Calculated properties

Crystal & Space group & System & Theory & Remark & Result \\
\hline
CrI$_2$Cl & - & sheet & r2SCAN meta-GGA & - & CBM depth below vacuum 4.74 eV \\
Fe$_2$Co$_2$PtNi$_3$ & P4mm & - & DFT (PBE) & - & density of states N(E) averaged over approximately E$_F$ ± 0.4 eV 0.845 states/eV per atom; degree of spin polarisation around E$_F$ -49.97 %; largest atomic spin magnetic moment 2.914 μB \\
CuPtAl$_6$ & P4/mmm & - & DFT-LDA & doubtful: it includes the strain energy of another functional's geometry & ΔH$_{mix}$ relative to CuAl$_3$ (Pm$\bar{3}$m) and PtAl$_3$ (Pm$\bar{3}$m) -6.962 meV atom⁻¹ \\
MgSn$_5$O$_6$ & Cm & sheet, 2-layer slab & HSE03 & doubtful & CBM depth below vacuum 3.13 eV \\
K$_2$Na$_2$Pb$_2$P$_3$N & Fmm2 & - & DFT (PBE) & - & formation enthalpy 0.09 eV/atom \\
Mo$_2$Pt$_3$Au$_3$ & P4mm & - & DFT (PBE) & - & density of states N(E) averaged over approximately E$_F$ ± 0.4 eV 1.560 states/eV per atom; arithmetic mean of the Voigt and Reuss shear moduli 25.09 GPa; E$_{Hill}$ 72.27 GPa; second-order elastic constant C$_{11}$ 244.6 GPa; second-order elastic constant C$_{12}$ 198.4 GPa; second-order elastic constant C$_{13}$ 177.1 GPa \\
WMoNbZr₃N₆ & Cm & - & r2SCAN meta-GGA & - & average distance between Mo and its 6 nearest neighbours 2.276 Å; average distance between W and its 6 nearest neighbours 2.306 Å \\
zinc-blende AlSb & - & antimony-site germanium ($\mathrm{Ge_{Sb}}$), substituted fraction x = 1/16 & DFT (PBE) & - & substitutional energy 0.76 eV \\